Compound  Symmetry  System  Theory  Density of states within about 0.4 eV of the Fermi energy [states/eV per atom]
In5N2PAs2  Cm, no. 8  S at the As position (S_As), 1 of 6 replaced  r²SCAN  0.107
Al8Rh2Ti  Immm, no. 71  neutral Al vacancy (V_Al) (next to 8 Al, 2 Rh and 2 Ti), 33-atom supercell  PBEsol  0.440